Calculated properties

When a Ga atom (neighbours O at 1.80, 1.81 and 1.86 Å; H at 1.61 Å; nearest metal Ga at 3.04 Å; 1.61 Å from the defect) at an O vacancy holding one H (charge +1; as H on metal; the missing O was bonded to 3 Ga; nearest metals Ga at 1.7 Å, Ga at 2.1 Å, Ga at 3.0 Å, Ga at 3.0 Å and Zn at 3.1 Å) in amorphous Ga-Zn-O with Ga:Zn = 2:1 is calculated with r²SCAN (remark: such values missed their lab check; a learned potential made the glass; the sign means little, as η is near 1), the C_Q(⁷¹Ga) is 11.7 MHz and the quadrupole asymmetry parameter η is 0.96.
When ring adsorbate cyclo[CH2CH2CH2CHCH] on η2-CuAl(001) (Al/Cu-terminated, b < c < a) is calculated with r2SCAN+rVV10//rev-vdW-DF2 (remark: the same calculation in rev-vdW-DF2 missed its lab check), the E_ads (negative if bound) is -1.28 eV and the ΔE_form (ref. CH4(g) and H2(g)) is 4.15 eV.